We ran DFT-HSE06 on rhombohedral CoB2PbO6 (#148) and found that its net moment is 0.3 μB/atom.
We ran DFT-r2SCAN on tetragonal LaCoPb (#129) and found that its net moment is 0.6 μB/atom.
When tetragonal Mn2Pd3 (#139) (↑↑↓ spin order) is calculated with DFT (LDA), the net moment is 0.6 μB/atom.
We ran DFT-r2SCAN on cubic La2FeScSe6 (#225) (at a pressure of 3 GPa) and found that its net moment is 0.1 μB/atom.
When cubic Fe4Co8Al3Si (#221) is calculated with DFT-PBEsol, the net moment is 1.3 μB/atom.
We ran DFT-PBEsol on URhIn (P-62m) and found that its net moment is 0.6 μB/atom.
When monoclinic Fe2Co2Cu5Au3 (#8) is calculated with DFT-r2SCAN, the net moment is 0.8 μB/atom.
When monoclinic Co2FeNi6 (#12) is calculated with DFT-PBEsol, the net moment is 1.1 μB/atom.
When orthorhombic iron monoboride (#62) (moments aligned ↑↑↓↓) is calculated with DFT (LDA), the net moment is 0.0 μB/atom. In the lab, FeB (FeB type, Pnma) shows a saturation moment per atom of 0.56 μB (bulk magnetic measurements).
When Rb2CaMn2Te4 (C2/m) (on the lattice of Cs2CaMn2Te4) is calculated with DFT-r2SCAN, the net moment is 0.0 μB/atom.
When orthorhombic MnPd2 (#63) (keeping the MnFe2 lattice) is calculated with DFT-HSE06, the net moment is 1.5 μB/atom.
We ran DFT-PBEsol on Tl2RuCl2Br4 (C2/m) (-1.5% biaxial strain in the (010) plane) and found that its net moment is 0.2 μB/atom.
We ran vdW-DF2 on tetragonal CrMnAs (#129) (remark: doubtful) and found that its net moment is 0.5 μB/atom.
When hexagonal HoFe3Au2 (#191) (keeping the HoFe3Cu2 lattice) is calculated with DFT-HSE06 (remark: doubtful: the run may have ended in a false, metastable or unconverged electronic or spin state), the net moment is 2.0 μB/atom.
When orthorhombic HfZrMoTiO8 (#16) is calculated with r2SCAN+SOC, the net moment is 0.2 μB/atom.
When rhombohedral VSTe (#166) is calculated with rev-vdW-DF2, the net moment is 0.3 μB/atom.
We ran DFT (LDA) on tetragonal Rh5Fe (#123) (remark: not the ground state) and found that its net moment is 0.3 μB/atom.
When orthorhombic TaWCo6 (#25) ((001) in-plane biaxial strain of -2%) is calculated with DFT-HSE06 (remark: doubtful: the cells may be in different spin or electronic states, so their differences needn't come from the stated change), the net moment is 0.9 μB/atom.
We ran DFT-HSE06 on tetragonal Co4Ga (#87) (spins antiparallel between neighbouring (001) planes) and found that its net moment is 0.0 μB/atom.
We ran BLYP on orthorhombic FeCo2Rh (#25) (remark: not the ground state) and found that its net moment is 1.5 μB/atom.
When monoclinic V4Pd4AgAu3 (#5) is calculated with DFT-r2SCAN, the net moment is 0.4 μB/atom.
When hexagonal Fe3In (#194) (↑↑↓ spin order) is calculated with DFT (LDA), the net moment is 0.3 μB/atom.
We ran DFT-PBEsol on orthorhombic FeNbGe2 (#59) (moments aligned ↑↑↓↓) and found that its net moment is 0.0 μB/atom.
We ran DFT-r2SCAN on orthorhombic VFe2B4 (#71) and found that its net moment is 0.4 μB/atom.